DFT results

BiBr (space group C2/m)
functional: r2SCAN+D3(BJ)
average distance from Br to its 2 nearest neighbors: 2.918 Å